Calculated properties

With r2SCAN on r2SCAN+rVV10 geometries, we obtain for a C atom (bonded to H and 2 C, and to Ru of the surface; one of 2 alike) of intact adsorbed NiCp2 on Ru(0001) surface with a 1/4 ML p(2×2) oxygen adlayer in hcp hollow sites (adsorbate coverage of 0.99 per nm²) (remark: partly dissociated, with a bond stretched by over 18%) a Bader charge of C (ground state) of -0.18 e, a Bader charge of C (with the core hole, counting its charge) of -1.20 e and an adsorbate's gain of Bader electrons with the core hole (which overstates the charge transfer) of 0.78.
Calculations on Rh(100) slab with a HCOO adsorbate layer (surface cell area 1.16 nm²) with rev-vdW-DF2 yield a work function (5.2 per nm²) of 4.29 eV, a mean Bader charge per adsorbate (5.2 per nm²) of -0.52 e, a work function (6.9 per nm²) of 4.01 eV, a mean Bader charge per adsorbate (6.9 per nm²) of -0.49 e, a work function (7.7 per nm²) of 5.50 eV and a mean Bader charge per adsorbate (7.7 per nm²) of -0.46 e.
With DFT (r2SCAN), we obtain for polar orthorhombic (Pca21) Hf0.5Zr0.5O2 with Mg on 6.25% of the cation sites and Nb on 12.5% of the cation sites (relaxed lattice parameters and positions (zero stress), one Hf13Zr13Nb4Mg2O64 SQS, no configurational averaging) (remark: not checked against measurements) a lattice constant a of 5.258 Å, a lattice constant b of 5.020 Å and a lattice constant c of 5.060 Å.
Calculations on the Nb_Zr–v_O complex in monoclinic zirconium dioxide (charge +2, spin 1/2, on the O site with 3 Zr at a mean 2.09 Å, about C1 symmetry, nucleus: Zr with 6 O at 2.04 to 2.24 Å, 3.57 Å from the atom with the most spin) with r2SCAN on HSE06 geometries (remark: not checked against measurements) yield a quadrupole coupling eQVzz/h of ⁹¹Zr of -47.8 MHz.
With DFT (PBEsol), we obtain for Si diffusing along the Σ11 (113)[1-10] STGB of fcc Cu (remark: the same calculation in r2SCAN missed its lab check) an energy of the substitutional Si above the most stable state of Si there of 0.00 eV, an energy of the pair of substitutional Si and a vacancy on Cu sites above the most stable state of Si there of 0.98 eV and an energy of the Si interstitial or interstitialcy above the most stable state of Si there of 1.50 eV.
Calculations on Pb on Hf's site in monoclinic HfO2 in P21/c (charge -1, spin 1/2, about C1 symmetry, nucleus: O with 2 Hf at 1.99 to 2.08 Å and 1 Pb at 2.18 Å, 2.18 Å from the atom with the most spin) with hybrid DFT (HSE06) (remark: this charge is never the stable one) yield an isotropic ¹⁷O hyperfine coupling a of -65.0 MHz, an axial ¹⁷O hyperfine coupling b (A∥ = a + 2b) of -15.4 MHz, a quadrupole coupling eQVzz/h of ¹⁷O of -2.65 MHz, a field-gradient asymmetry η of 0.53, a net spin on the atom (in its Voronoi cell) of 0.094 electrons and a net s spin on the atom (in its PAW sphere) of 0.008 electrons.
Calculations on Al on Si's site next to Te on Si's site in diamond cubic Si in Fd-3m (net spin 0 μB at charge +1 and 1 μB at charge 0) with hybrid DFT (HSE06) (remark: depends on the cell's size; such values missed their lab check) yield an emission width at 0 K (hole capture at charge 0) of 0.06 eV.
With harmonic transition-state theory on optB88-vdW//rev-vdW-DF2, we obtain for the reaction RuH2(PF3)4* + H* → RuH(PF3)4* + H2* on Al-terminated RuAl(100) precovered with 13.6 H per nm² (surface cell area 1.61 nm²) (remark: the same calculation in rev-vdW-DF2 missed its lab check on clean surfaces' barriers; an adsorbed state may be short-lived; it may split as it lands; may be too fast, as any rise to the separated fragments isn't counted) a log10 of the forward rate constant in s⁻¹ (200 °C, per site at unit coverages) of 10.3, a log10 of the forward rate constant in s⁻¹ (300 °C, per site at unit coverages) of 10.7 and a log10 of the forward rate constant in s⁻¹ (400 °C, per site at unit coverages) of 11.0.
With G0W0@ωB97X-D3(BJ)//ωB97X-D3(BJ), we obtain for gaseous Ru(EtCp)(dmpd) (name: (2,4-dimethylpentadienyl)(ethylcyclopentadienyl)ruthenium (DER)) (remark: not checked against measurements) a binding energy of occupied level 13 (counted from the highest, with levels of like energy grouped) of 13.1 eV, a binding energy of occupied level 14 (counted from the highest, with levels of like energy grouped) of 13.2 eV, a binding energy of occupied level 15 (counted from the highest, with levels of like energy grouped) of 13.5 eV, a binding energy of occupied level 16 (counted from the highest, with levels of like energy grouped) of 13.9 eV, a binding energy of occupied level 17 (counted from the highest, with levels of like energy grouped) of 14.5 eV and a binding energy of occupied level 18 (counted from the highest, with levels of like energy grouped) of 15.0 eV.
With ωB97M-V//r2SCAN+rVV10, we obtain for the reaction Sc* + TiF4(g) → [1 Ti in Sc's place, with 1 F adsorbed]* + ScF3(g) at a top Sc atom (originally bonded to 5 O) on Sc2O3 (bixbyite), (111) surface, no adsorbates (1.67 nm² surface cell) (remark: not checked against measurements) a reaction energy of the conversion of -0.21 eV.
With DFT (r2SCAN), we obtain for Co_i diffusion in RhSi (rhodium silicide) in Pnma (c > a > b) a Bader charge of Co (in the lowest state) of -0.84 e, a magnetic moment of Co (in the lowest state) of 1.00 μB, a relaxation volume (in the lowest state) of 12.2 Å³, a shortest Co-Si distance (in the lowest state) of 2.11 Å and a shortest Co-Rh distance (in the lowest state) of 2.50 Å.
Calculations on an ordered monolayer of the amine C4H11N (R-NH2 → RNH2*, R = butyl) on pristine (111) facet of Ni (4.81 × 10¹⁴ molecules/cm², 1 per cell) with rev-vdW-DF2 (remark: this kind of calculation missed its lab check) yield a monolayer thickness (from the uncoated surface's top atom to the molecules', not counting H) of 6.6 Å.